First-principles data

crystal; symmetry; case; theory; density of states within about 0.4 eV of the Fermi level [states/eV per atom]
ZrPdSn; Pnma; -; rev-vdW-DF2; 0.675
TaRh₂Ni; P4/mmm; neutral hydrogen interstitial defect, supercell size: 32 atoms; vdW-DF-C09; 0.625